First-principles data

crystal  symmetry  theory  V$_0$ (RPA) [Å^3/atom]
Cd$_3$AsAt$_3$  No. 6  the RPA on the volume (on PBEsol's orbitals)  37.86
Fr$_2$AgBi  No. 63  the RPA on the volume (on PBEsol's orbitals)  44.27